1. ZrO2 (P42/nmc), (100) surface, 5.3 Å film: DFT-PBEsol (remark: doubtful: it includes the strain energy of another functional's geometry) E_surf 1.8 J/m²; vs observed: ZrO2 (tetragonal, P42/nmc): mean surface energy 0.9 J/m² (nanostructure, surface enthalpy, nanocrystalline samples, area from XRD crystallite size, oxide melt solution calorimetry)
2. InGaAsSb (R3m), (11-20) surface, 8.8 Å film: PET-OMat-S (machine-learned potential) E_surf 0.3 J/m²
3. NiRu (110) surface (P4/mmm, #123), 9.0 Å film: DFT-r2SCAN E_surf 2.8 J/m²
4. AlBN2 (P3m1), (11-20) surface, 10.0 Å film: PET-OMAD-S (machine-learned potential) E_surf 0.9 J/m²
5. ordered PbS0.8Se0.2 (11-20) surface (R-3m, #166), 6.3 Å film: MACE-MPA-0 (machine-learned potential) E_surf 0.4 J/m²
6. ordered Sc0.5In0.5N (11-20) surface (R-3m, #166), 6.5 Å film: DFT-PBE (remark: doubtful: it includes the strain energy of another functional's geometry) E_surf 1.9 J/m²
7. L11 NiCu (10-10) surface, 5.0 Å film: MEAM (force field) E_surf 1.6 J/m²
8. In (indium) (I-43d, #220), (001) surface plane, 9.0 Å film: DFT-r2SCAN E_surf 0.4 J/m²; vs observed: In (I4/mmm): mean surface energy 0.63 J/m² (generally measured just below the melting point)